DFT results

compound & case & theory & remark & result \\
\hline
a single Ir adatom on monolayer 1T-ZrS2 & - & r2SCAN+rVV10 & - & distance to the nearest S atom (at its lowest site) 2.28 Å; height above the clean surface's outermost atom (at its lowest site) 0.48 Å; Bader charge (at its lowest site) -0.07 e; magnitude of its Hirshfeld spin moment (at its lowest site) 0.58 μB \\
a-In-Ga-O (cation ratio In:Ga = 1:2) & O atom (bonded to 1 In and 2 Ga; 3.46 Å from the defect) at an O vacancy (charge +2; the missing O was bonded to 1 In and 2 Ga; nearest metals Ga at 2.0 Å, Ga at 2.1 Å, In at 2.2 Å, Ga at 3.3 Å and Ga at 3.5 Å) & LAK on r2SCAN geometries & such values missed their lab check; a learned potential made the glass & quadrupole coupling C_Q of ¹⁷O 4.23 MHz \\
bare GaN(10-10) & O atom (bonded to H and C; donating an H bond to N) of intact adsorbed acetylacetone (enol), coverage 1.01 per nm² & HSE06 ΔSCF on r2SCAN+rVV10 geometries & its lab check passed, but had no case like this; at best metastable, as a reacted form is lower & core-level O 1s binding energy (from the vacuum level of the adsorbate-free surface, calibrated to one measured line) 536.49 eV \\
Si-N bond breaking by H2O (NH$_3$-assisted, aqueous, Si3N4 cluster model Si(NH$_2$)$_2$F-N(SiH$_3$)$_2$) & explicit solvation by 3 further H2O, 1 mol dm⁻³ etchant, by an associative mechanism & PBE0-D3(BJ)/SMD//B3LYP-D4 & this method missed its lab check & Gibbs energy of the fifth transition state relative to the separated reactants (Si-O forms, 25 °C) 44.9 kJ/mol; Gibbs energy of the fifth intermediate relative to the separated reactants (adduct, 25 °C) -31.1 kJ/mol; Gibbs energy of the sixth intermediate relative to the separated reactants (adduct, 25 °C) 33.9 kJ/mol; Gibbs energy of the seventh transition state relative to the separated reactants (H transfer, 25 °C) 40.4 kJ/mol; Gibbs energy of the seventh intermediate relative to the separated reactants (adduct, 25 °C) 33.2 kJ/mol; Gibbs energy of the eighth transition state relative to the separated reactants (Si-N breaks, 25 °C) 37.3 kJ/mol \\